According to r2SCAN+U, the (011) face of monazite CrLaO4 (O termination above O and LaCr) has a surface energy of 0.5 J/m². According to r2SCAN, SrBa5O6 [C2/m, #12] has a calculated least direct gap of 2.52 eV. At the r2SCAN with HSE06 band edges level, Ca2Pt3O8 [R-3m] shows a p type limit above valence band of -0.54 eV and a n type limit below conduction band of 0.66 eV. At the r2SCAN with HSE06 band edges level, Nd on Ga's site in GaAl3N4 [P-43m] (in the growth that favours it most) shows a formation energy with Fermi level at valence band top (charge +1) of 2.14 eV and a formation energy with Fermi level at valence band top (charge 0) of 3.00 eV. According to r2SCAN+U, the (11-20) surface of Rb3Cr(OH)6 [R-3c] (ending in 2 Rb over 2 O, from the bulk band edges) has an ionization potential of 3.5 eV. According to HSE06, a pair made of a substitutional F impurity at the O site and a substitutional B impurity at the Si site in low quartz (SiO2) (remark: B_Si–F_O(-2) has rearranged away from the named sites) has a transition level above valence band (0/-2) of 7.24 eV and a transition level below conduction band (0/-2) of 0.54 eV. According to r2SCAN+rVV10, the (111) surface of Ga4BiAs3 [P-43m] (ending in half a plane of Ga over Ga and, on the other side, ending in half a plane of Ga over BiAs3) has a mean surface energy of 0.83 J/m² and a mean tensile surface stress averaged over directions of 1.3 N/m. According to r2SCAN+rVV10, the (001) surface of CdZn3Se4 [Amm2] (ending in half a plane of Zn over 2 Se, from the bulk band edges) has an electron affinity of 4.0 eV. At the r2SCAN+U level, the (10-11) face of NiSr4O6 [R-3c, #167] (a half layer of Ni termination above O, from the bulk band edges) shows an electron affinity of 3.5 eV. At the HSE06 level, a vacancy of Ca next to a vacancy of F in CaF2 [Fm-3m] shows a binding energy (positive if they attract) (Fermi level at mid-gap) of 1.37 eV and a binding energy (positive if they attract) (Fermi level at the conduction band's bottom) of -0.83 eV. According to r2SCAN, the (001) surface of RhPS [Pca21] (ending in S over Rh, from the bulk band edges) has an ionization potential of 5.7 eV. At the r2SCAN+rVV10 with HSE06 band edges level, Cl on S's site in β-GaS [P63/mmc] (in the growth that favours it most) shows a formation energy with Fermi level in mid gap of 1.14 eV.